Simulation summary

AuCo3 [#221] / DFT (PBE) / V/N: 12.7 Å³/atom